Calculated properties

* ZrCo2Zn in Fm-3m, neutral Co-on-Zr antisite, 32-atom cell: DFT-PBEsol N(E) within ~0.4 eV of E_F 0.689 states/eV per atom, DOS spin polarization near E_F -13.12 %, maximum local spin moment 1.766 μ_B
* Pb5S4Te in Immm, (100) surface, 8.5 Å film: r2SCAN+rVV10+SOC (remark: doubtful: it includes the strain energy of another functional's geometry) surface energy γ 0.38 J m-2
* orthorhombic Au5 Sn1 Y6 (010) surface in No. 65, 15.2 Å film: HISS workfunction 3.49 eV
* hexagonal As1 Be1 Li1 (11-20) surface in No. 186, 5.8 Å film: EV93 IP 4.13 eV
* orthorhombic Lu1 S3 Y1 (110) surface in No. 63, 14.3 Å film: DFT-r2SCAN IP 5.54 eV
* tetragonal Ag1 Al1 Cd2 Se4 (100) surface in No. 121, 6.0 Å film: HISS calculated E_gap 2.47 eV
* Y2Rh3Ge in R-3m, Ca substituting for Y, 1 in 8: DFT-PBEsol ΔE_sub 0.73 eV
* tetragonal La2 Mg1 Si2 in No. 127, Ce at the La position, 1 in 12: DFT (LDA) (remark: doubtful: it includes the strain energy of another functional's geometry) ΔE_sub 0.43 eV
* rhombohedral As1 Br6 K1 Li2 in No. 148: PET-OMAD-S (machine-learned potential) arithmetic mean of the Voigt and Reuss shear moduli 7.20 GPa, modulus of elasticity (Hill average) 18.24 GPa, C11 31.92 GPa, C12 9.80 GPa, C13 5.70 GPa, C33 17.42 GPa
* monoclinic Cu2 Sn1 Te3 in No. 8, Cd at the Cu position, 1 in 10: DFT-r2SCAN N(E) within ~0.4 eV of E_F 0.299 states/eV per atom
* WGe2 in Fmmm: DFT-r2SCAN N(E) within ~0.4 eV of E_F 0.228 states/eV per atom
* MgZr2Pt, (110) film, about 12 Å thick: v2-sregTM N(E) within ~0.2 eV of E_F 0.708 states/eV per atom